[r2SCAN+rVV10] H-passivated Si(110) with a single H bonded to every outermost Si atom, reaction Si-H* + GeCl4 → Si-Cl* + GeHCl3, 1.25 nm² supercell: length of the new Si-Cl bond in the product = 2.09 angstrom